Compound & Symmetry & Method & Volume [Å³/atom] \\
\hline
CoFe$_{2}$YC & P4/mmm, no. 123 & PET-OMat-S (machine-learned potential) & 12.0 \\